Relaxed structures from a DFT study of C2H4 adsorbed on Al/Cu-terminated θ-CuAl2(101)

They can include metastable forms and reference structures, such as a clean host or a free molecule. Learned potentials proposed many of the starting structures, and made any amorphous part.

A slab (Al48C2Cu24H4), relaxed in rev-vdW-DF2 with the first 30 atoms held:
78
Lattice="12.0884 0 0 -3.0221 11.6434 0 0 0 22.5" pbc="T T F"
Al 3.979 2.763 6
Al 10.023 2.763 6
Al 0.957 6.644 6
Al 7.001 6.644 6
Al -2.065 10.525 6
Al 3.979 10.525 6
Cu 0 1.254 6.348
Cu 6.044 1.254 6.348
Cu 3.022 5.135 6.348
Cu 9.066 5.135 6.348
Cu 0 9.016 6.348
Cu 6.044 9.016 6.348
Al 0.957 3.626 6.696
Al 7.001 3.626 6.696
Al 3.979 7.507 6.696
Al 10.023 7.507 6.696
Al 0.957 11.388 6.696
Al 7.001 11.388 6.696
Al 2.065 1.235 7.896
Al 8.11 1.235 7.896
Al -0.957 5.116 7.896
Al 5.088 5.116 7.896
Al 2.065 8.997 7.896
Al 8.11 8.997 7.896
Cu 3.022 3.607 8.244
Cu 9.066 3.607 8.244
Cu 0 7.488 8.244
Cu 6.044 7.488 8.244
Cu 3.022 11.369 8.244
Cu 9.066 11.369 8.244
Al 5.063 2.083 8.581
Al 11.131 2.094 8.592
Al 2.032 5.954 8.606
Al 8.097 5.965 8.626
Al 5.063 9.834 8.583
Al -0.974 9.853 8.578
Al 3.988 7.444 9.74
Al 10.039 7.484 9.731
Al 0.98 11.313 9.742
Al 6.984 11.345 9.728
Al 0.999 3.56 9.777
Al 7.002 3.557 9.756
Cu 3.022 2.025 10.138
Cu 9.058 2.061 10.149
Cu 2.996 9.787 10.133
Cu 9.018 9.823 10.111
Cu -0.015 5.903 10.203
Cu 6.009 5.915 10.152
Al 0.997 0.45 10.446
Al 6.995 0.496 10.493
Al 0.978 8.168 10.545
Al 6.949 8.292 10.476
Al 3.855 4.414 10.589
Al 10.054 4.388 10.563
Al 11.1 1.898 11.615
Al 5.038 2.004 11.616
Al -1.028 9.729 11.614
Al 8.063 5.932 11.683
Al 5.017 9.775 11.662
Cu 3.089 0.343 12.002
Cu 9.048 0.434 12.021
Cu 0.092 4.148 12.033
Cu 6.054 4.314 12.021
Al 1.936 5.893 11.973
Cu 3.062 8.184 12.025
Cu 8.974 8.255 11.97
Al 7.679 2.514 12.336
Al 4.69 6.415 12.331
Al -1.3 6.696 12.283
Al 1.672 10.219 12.339
Al 7.692 10.339 12.32
Al 1.644 2.27 12.355
C 0.876 5.509 13.764
H 0.472 4.511 14.045
C -0.212 6.562 13.963
H 0.21 7.572 14.106
H 1.749 5.606 14.441
H -0.861 6.351 14.829

A slab (Al48C2Cu24H4), relaxed in rev-vdW-DF2 with the first 30 atoms held:
78
Lattice="12.0884 0 0 -3.0221 11.6434 0 0 0 22.5" pbc="T T F"
Al 3.979 2.763 6
Al 10.023 2.763 6
Al 0.957 6.644 6
Al 7.001 6.644 6
Al -2.065 10.525 6
Al 3.979 10.525 6
Cu 0 1.254 6.348
Cu 6.044 1.254 6.348
Cu 3.022 5.135 6.348
Cu 9.066 5.135 6.348
Cu 0 9.016 6.348
Cu 6.044 9.016 6.348
Al 0.957 3.626 6.696
Al 7.001 3.626 6.696
Al 3.979 7.507 6.696
Al 10.023 7.507 6.696
Al 0.957 11.388 6.696
Al 7.001 11.388 6.696
Al 2.065 1.235 7.896
Al 8.11 1.235 7.896
Al -0.957 5.116 7.896
Al 5.088 5.116 7.896
Al 2.065 8.997 7.896
Al 8.11 8.997 7.896
Cu 3.022 3.607 8.244
Cu 9.066 3.607 8.244
Cu 0 7.488 8.244
Cu 6.044 7.488 8.244
Cu 3.022 11.369 8.244
Cu 9.066 11.369 8.244
Al 5.06 2.079 8.588
Al 11.105 2.078 8.579
Al 2.027 5.958 8.595
Al 8.1 5.969 8.63
Al -0.962 9.849 8.588
Al 5.062 9.835 8.583
Al 0.978 3.56 9.714
Al 3.981 7.441 9.741
Al 0.972 11.331 9.749
Al 6.991 11.332 9.735
Al 6.994 3.562 9.757
Al 10.06 7.472 9.756
Cu 3.008 2.049 10.146
Cu 9.029 2.038 10.139
Cu 5.997 5.913 10.147
Cu 2.999 9.803 10.13
Cu 9.046 9.815 10.122
Cu 0.008 5.913 10.229
Al 1.002 0.468 10.472
Al 6.98 0.496 10.5
Al 9.98 4.388 10.492
Al 6.99 8.276 10.478
Al 3.814 4.446 10.616
Al 0.996 8.178 10.551
Al 11.062 1.855 11.616
Al 5.028 2.008 11.627
Al -1.003 9.728 11.641
Al 5.055 9.779 11.633
Al 8.025 5.924 11.697
Cu -0.054 4.106 11.909
Cu 3.054 0.392 12.02
Cu 9.041 0.421 12.028
Cu 6.039 4.311 12.023
Cu 3.106 8.231 12.012
Cu 9.033 8.228 11.991
Al 1.906 5.925 12.11
Al 7.675 2.513 12.34
Al 4.705 6.433 12.333
Al -1.364 6.498 12.326
Al 1.673 10.269 12.327
Al 7.722 10.333 12.328
Al 1.657 2.43 12.351
C -0.437 5.887 14.025
C 1.08 6.092 13.975
H -0.688 4.821 14.197
H 1.345 7.118 14.281
H 1.613 5.403 14.655
H -0.927 6.44 14.847

A slab (Al48C2Cu24H4), relaxed in rev-vdW-DF2 with the first 30 atoms held:
78
Lattice="12.0884 0 0 -3.0221 11.6434 0 0 0 22.5" pbc="T T F"
Al 3.979 2.763 6
Al 10.023 2.763 6
Al 0.957 6.644 6
Al 7.001 6.644 6
Al -2.065 10.525 6
Al 3.979 10.525 6
Cu 0 1.254 6.348
Cu 6.044 1.254 6.348
Cu 3.022 5.135 6.348
Cu 9.066 5.135 6.348
Cu 0 9.016 6.348
Cu 6.044 9.016 6.348
Al 0.957 3.626 6.696
Al 7.001 3.626 6.696
Al 3.979 7.507 6.696
Al 10.023 7.507 6.696
Al 0.957 11.388 6.696
Al 7.001 11.388 6.696
Al 2.065 1.235 7.896
Al 8.11 1.235 7.896
Al -0.957 5.116 7.896
Al 5.088 5.116 7.896
Al 2.065 8.997 7.896
Al 8.11 8.997 7.896
Cu 3.022 3.607 8.244
Cu 9.066 3.607 8.244
Cu 0 7.488 8.244
Cu 6.044 7.488 8.244
Cu 3.022 11.369 8.244
Cu 9.066 11.369 8.244
Al 5.068 2.077 8.591
Al 11.124 2.09 8.591
Al 2.054 5.961 8.582
Al 8.1 5.965 8.574
Al -0.999 9.835 8.583
Al 5.084 9.848 8.61
Al 0.96 11.317 9.747
Al 7.016 11.366 9.731
Al 0.984 3.557 9.772
Al 7.008 3.572 9.752
Al 3.991 7.439 9.761
Al 10.039 7.442 9.761
Cu 3.005 2.031 10.142
Cu 9.04 2.05 10.121
Cu 0.002 5.904 10.133
Cu 6.029 5.923 10.142
Cu 3.013 9.798 10.14
Cu 9.031 9.792 10.201
Al 0.948 0.479 10.517
Al 6.977 0.514 10.482
Al 10.079 4.321 10.473
Al 3.982 4.368 10.505
Al 0.993 8.225 10.503
Al 7.045 8.232 10.528
Al 8.09 5.818 11.566
Al -0.946 9.765 11.552
Al 5.028 2 11.665
Al 11.055 1.968 11.675
Al 2.022 5.866 11.65
Al 5.028 9.771 11.657
Cu 3.056 0.414 12.029
Cu 9.014 0.46 11.984
Cu 0.049 4.255 12.039
Cu 6.06 4.306 12.029
Cu 3.05 8.18 12.034
Cu 9.204 8.139 12.11
Al 7.699 2.527 12.345
Al -1.338 6.269 12.308
Al 4.676 6.379 12.342
Al 1.685 10.276 12.337
Al 7.674 10.383 12.279
Al 1.657 2.463 12.357
C 9.069 8.529 14.131
C 8.321 9.814 14.142
H 8.512 7.669 14.519
H -2.008 8.565 14.548
H 8.936 10.675 14.452
H 7.388 9.785 14.728

A slab (Al48C2Cu24H4), relaxed in rev-vdW-DF2 with the first 30 atoms held:
78
Lattice="12.0884 0 0 -3.0221 11.6434 0 0 0 22.5" pbc="T T F"
Al 3.979 2.763 6
Al 10.023 2.763 6
Al 0.957 6.644 6
Al 7.001 6.644 6
Al -2.065 10.525 6
Al 3.979 10.525 6
Cu 0 1.254 6.348
Cu 6.044 1.254 6.348
Cu 3.022 5.135 6.348
Cu 9.066 5.135 6.348
Cu 0 9.016 6.348
Cu 6.044 9.016 6.348
Al 0.957 3.626 6.696
Al 7.001 3.626 6.696
Al 3.979 7.507 6.696
Al 10.023 7.507 6.696
Al 0.957 11.388 6.696
Al 7.001 11.388 6.696
Al 2.065 1.235 7.896
Al 8.11 1.235 7.896
Al -0.957 5.116 7.896
Al 5.088 5.116 7.896
Al 2.065 8.997 7.896
Al 8.11 8.997 7.896
Cu 3.022 3.607 8.244
Cu 9.066 3.607 8.244
Cu 0 7.488 8.244
Cu 6.044 7.488 8.244
Cu 3.022 11.369 8.244
Cu 9.066 11.369 8.244
Al 5.035 2.072 8.575
Al 11.115 2.08 8.592
Al 2.041 5.958 8.59
Al 8.07 5.952 8.565
Al -1 9.835 8.584
Al 5.116 9.872 8.639
Al 0.97 3.57 9.74
Al 6.978 3.574 9.7
Al 10.042 7.403 9.696
Al 0.954 11.316 9.743
Al 3.978 7.452 9.753
Al 7.049 11.379 9.833
Cu 2.978 2.027 10.139
Cu -0.022 5.896 10.144
Cu 6.005 5.919 10.142
Cu 3.01 9.81 10.145
Cu 9.056 2.047 10.155
Cu 9.042 9.794 10.168
Al 0.854 0.53 10.545
Al 6.962 0.533 10.499
Al 10.063 4.285 10.547
Al 3.931 4.389 10.495
Al 0.972 8.233 10.489
Al 7.023 8.193 10.492
Al 4.998 2.019 11.644
Al 8.056 5.783 11.623
Al -0.997 9.723 11.59
Al 1.988 5.874 11.678
Al 5.015 9.759 11.661
Cu 9.119 8.056 11.924
Cu 3.015 0.404 12.007
Al 11.005 1.944 11.953
Cu 0.022 4.265 12.039
Cu 5.97 4.333 12.019
Cu 3.019 8.189 12.029
Cu 8.93 0.469 12.054
Al 7.667 2.66 12.248
Al 1.67 2.516 12.309
Al -1.346 6.328 12.347
Al 4.647 6.412 12.342
Al 7.675 10.145 12.276
Al 1.635 10.264 12.332
C 10.459 0.889 13.727
H -2.801 11.341 13.834
C 8.193 11.204 13.891
H 9.411 0.761 14.082
H 10.821 1.701 14.394
H 7.973 10.704 14.85

A slab (Al48C2Cu24H4), relaxed in rev-vdW-DF2 with the first 30 atoms held:
78
Lattice="12.0884 0 0 -3.0221 11.6434 0 0 0 22.5" pbc="T T F"
Al 3.979 2.763 6
Al 10.023 2.763 6
Al 0.957 6.644 6
Al 7.001 6.644 6
Al -2.065 10.525 6
Al 3.979 10.525 6
Cu 0 1.254 6.348
Cu 6.044 1.254 6.348
Cu 3.022 5.135 6.348
Cu 9.066 5.135 6.348
Cu 0 9.016 6.348
Cu 6.044 9.016 6.348
Al 0.957 3.626 6.696
Al 7.001 3.626 6.696
Al 3.979 7.507 6.696
Al 10.023 7.507 6.696
Al 0.957 11.388 6.696
Al 7.001 11.388 6.696
Al 2.065 1.235 7.896
Al 8.11 1.235 7.896
Al -0.957 5.116 7.896
Al 5.088 5.116 7.896
Al 2.065 8.997 7.896
Al 8.11 8.997 7.896
Cu 3.022 3.607 8.244
Cu 9.066 3.607 8.244
Cu 0 7.488 8.244
Cu 6.044 7.488 8.244
Cu 3.022 11.369 8.244
Cu 9.066 11.369 8.244
Al 5.062 2.071 8.595
Al 11.115 2.081 8.589
Al 2.042 5.964 8.58
Al 8.084 5.963 8.584
Al -0.979 9.841 8.59
Al 5.085 9.841 8.592
Al 0.953 3.597 9.724
Al 4.006 7.419 9.712
Al 10.02 7.45 9.74
Al 7.013 3.57 9.757
Al 0.944 11.33 9.769
Al 7.021 11.338 9.765
Cu 9.063 2.056 10.147
Cu -0.021 5.942 10.135
Cu 3.026 9.787 10.127
Cu 2.99 2.041 10.155
Cu 6.034 5.918 10.156
Cu 9.069 9.828 10.172
Al 7.072 0.522 10.447
Al 0.913 0.55 10.459
Al 3.977 4.392 10.492
Al 10.011 4.405 10.506
Al 7.031 8.245 10.511
Al 0.941 8.306 10.56
Al 5.047 2.026 11.608
Al 2.015 5.875 11.636
Al 5.088 9.761 11.635
Al 11.082 2.029 11.682
Al 8.066 5.895 11.668
Al -0.956 9.801 11.669
Cu 3.104 8.144 11.945
Cu 9.098 0.444 12.047
Cu 2.946 0.455 12.019
Cu -0.015 4.348 12.022
Cu 6.072 4.289 12.033
Cu 9.099 8.214 12.033
Al 2.28 10.84 12.209
Al 1.675 2.639 12.287
Al -1.333 6.46 12.328
Al 7.733 10.316 12.347
Al 7.775 2.57 12.358
Al 4.695 6.358 12.36
C -0.065 10.781 13.649
H -0.638 9.844 13.827
C 1.421 10.568 13.993
H -0.574 11.514 14.295
H 1.629 9.593 14.459
H 1.779 11.357 14.672
